Computed values

| Compound | Space group | System | Theory | Remark | E_surf [J/m2] |
|---|---|---|---|---|---|
| AuZr | P4/nmm | (110)-oriented surface, thickness t = 12.4 Å | hybrid DFT (HSE06) | doubtful: it includes the strain energy of another functional's geometry | 1.55 |